Formula  Symmetry  Theory  DOS within ~0.2 eV of E_F [states/eV per atom]
cobalt monogermanide (CoGe)  Pnma  MS-B86bl  0.762